First-principles data

## TeS2O8 (C2)
a learned potential, harmonic, on a structure that the potential relaxed and DFT didn't results
minimum optical mode frequency at Γ from a machine-learning force field (MLFF, imaginary modes negative): 83 cm⁻¹
maximum phonon frequency at Γ from a machine-learned interatomic potential (no NAC): 1447 cm⁻¹
lowest cell-doubling zone-boundary phonon frequency (MLIP, imaginary modes shown as negative): 31 cm⁻¹
largest imaginary phonon frequency from a machine-learning potential (given as negative, 0 if none): 0 cm⁻¹
maximum phonon frequency (machine-learning potential): 1471 cm⁻¹
average vibrational frequency calculated with a machine-learned force field: 509 cm⁻¹

## LiC5 (C2/m)
a learned potential, harmonic, on a structure that the potential relaxed and DFT didn't results
minimum optical mode frequency at Γ from a machine-learning force field (MLFF, imaginary modes negative): 205 cm⁻¹
maximum phonon frequency at Γ from a machine-learned interatomic potential (no NAC): 1441 cm⁻¹
lowest cell-doubling zone-boundary phonon frequency (MLIP, imaginary modes shown as negative): 81 cm⁻¹
largest imaginary phonon frequency from a machine-learning potential (given as negative, 0 if none): 0 cm⁻¹
maximum phonon frequency (machine-learning potential): 1476 cm⁻¹
average vibrational frequency calculated with a machine-learned force field: 774 cm⁻¹

## CaCd3Zn2 (P6/mmm), element: Ca
a learned potential, harmonic, on a structure that the potential relaxed and DFT didn't results
minimum optical mode frequency at Γ from a machine-learning force field (MLFF, imaginary modes negative): 28 cm⁻¹
maximum phonon frequency at Γ from a machine-learned interatomic potential (no NAC): 197 cm⁻¹
lowest cell-doubling zone-boundary phonon frequency (MLIP, imaginary modes shown as negative): -21 cm⁻¹
largest imaginary phonon frequency from a machine-learning potential (given as negative, 0 if none): -21 cm⁻¹
maximum phonon frequency (machine-learning potential): 223 cm⁻¹

## La4Ni2O9 (P4_2/nnm), element: O
a learned potential, harmonic, on a structure that the potential relaxed and DFT didn't results
minimum optical mode frequency at Γ from a machine-learning force field (MLFF, imaginary modes negative): -223 cm⁻¹
maximum phonon frequency at Γ from a machine-learned interatomic potential (no NAC): 600 cm⁻¹
lowest cell-doubling zone-boundary phonon frequency (MLIP, imaginary modes shown as negative): -286 cm⁻¹
largest imaginary phonon frequency from a machine-learning potential (given as negative, 0 if none): -286 cm⁻¹
maximum phonon frequency (machine-learning potential): 600 cm⁻¹

## Na3Cu2NbO6 (C2/m)
a learned potential, harmonic, on a structure that the potential relaxed and DFT didn't results
minimum optical mode frequency at Γ from a machine-learning force field (MLFF, imaginary modes negative): 58 cm⁻¹
maximum phonon frequency at Γ from a machine-learned interatomic potential (no NAC): 716 cm⁻¹
lowest cell-doubling zone-boundary phonon frequency (MLIP, imaginary modes shown as negative): 50 cm⁻¹
largest imaginary phonon frequency from a machine-learning potential (given as negative, 0 if none): 0 cm⁻¹
maximum phonon frequency (machine-learning potential): 726 cm⁻¹
average vibrational frequency calculated with a machine-learned force field: 317 cm⁻¹

## V5ReN3 (Cm)
a learned potential, harmonic, on a structure that the potential relaxed and DFT didn't results
minimum optical mode frequency at Γ from a machine-learning force field (MLFF, imaginary modes negative): 146 cm⁻¹
maximum phonon frequency at Γ from a machine-learned interatomic potential (no NAC): 709 cm⁻¹
lowest cell-doubling zone-boundary phonon frequency (MLIP, imaginary modes shown as negative): 95 cm⁻¹
largest imaginary phonon frequency from a machine-learning potential (given as negative, 0 if none): 0 cm⁻¹
maximum phonon frequency (machine-learning potential): 711 cm⁻¹
average vibrational frequency calculated with a machine-learned force field: 366 cm⁻¹

## CrTiTaO6 (P312)
a learned potential, harmonic, on a structure that the potential relaxed and DFT didn't results
minimum optical mode frequency at Γ from a machine-learning force field (MLFF, imaginary modes negative): 18 cm⁻¹
maximum phonon frequency at Γ from a machine-learned interatomic potential (no NAC): 844 cm⁻¹
lowest cell-doubling zone-boundary phonon frequency (MLIP, imaginary modes shown as negative): 46 cm⁻¹
largest imaginary phonon frequency from a machine-learning potential (given as negative, 0 if none): -39 cm⁻¹
maximum phonon frequency (machine-learning potential): 875 cm⁻¹

## La4CON2 (I4/mmm)
a learned potential, harmonic, on a structure that the potential relaxed and DFT didn't results
minimum optical mode frequency at Γ from a machine-learning force field (MLFF, imaginary modes negative): -19 cm⁻¹
maximum phonon frequency at Γ from a machine-learned interatomic potential (no NAC): 1401 cm⁻¹
lowest cell-doubling zone-boundary phonon frequency (MLIP, imaginary modes shown as negative): -32 cm⁻¹
largest imaginary phonon frequency from a machine-learning potential (given as negative, 0 if none): -32 cm⁻¹
maximum phonon frequency (machine-learning potential): 1404 cm⁻¹